Simulation summary

formula; symmetry; system; method; remark; result
Cl monomer on bare ZrN(100); -; -; transition-state theory on RPBE with r²SCAN+rVV10's prefactor; "the same calculation in r2SCAN+rVV10 missed its lab check on barriers; the program warned about an electronic state"; "site-to-site jump frequency per path along the easiest direction at 25 °C 5.8e+07 s⁻¹; site-to-site jump frequency per path along the easiest direction at 100 °C 4.4e+08 s⁻¹; site-to-site jump frequency per path along the easiest direction at 250 °C 4.5e+09 s⁻¹; site-to-site jump frequency per path along the easiest direction at 400 °C 1.6e+10 s⁻¹"
amorphous Ga-Zn oxide (Ga:Zn = 5:1); -; "O atom (bonded to 3 Ga; 2.79 Å from the defect) at an O vacancy holding two H (charge +2; as one H on metal and a hydroxyl; the missing O was bonded to 3 Ga; nearest metals Ga at 1.8 Å, Ga at 2.0 Å, Ga at 2.2 Å, Ga at 3.1 Å and Zn at 3.6 Å)"; r²SCAN; "not checked against measurements; a learned potential made the glass; without the cell's charged background, about 0.2 eV higher per unit of positive charge; with the core hole its sign may differ"; "initial-state oxygen 1s core-electron binding energy minus its mean value in the film without defects 0.10 eV; change in the atom's initial-state O 1s binding energy on introducing the defect 0.21 eV"
alpha-quartz SiO2; P3221; Ga on Si's site next to Mg on Si's site, in its lowest form at each charge; HSE; "the pair may not be bound; not checked against measurements"; "defect relaxation volume in charge state -2 at EF = E_VBM 24.7 Å³; relaxation volume (charge state -2, electron reservoir at the CBM) -8.9 Å³"
rhombohedral lanthanum aluminium oxide; -; point defect Sr_La, total magnetization (μB): 2 for q = +1, 1 for q = 0; DD-r²SCAN; "from an extrapolated curve; such values missed their lab check"; "relaxation energy in charge state +1, from the equilibrium geometry of charge state 0 0.88 eV; Huang–Rhys factor in charge state +1, starting from the geometry of charge state 0 24"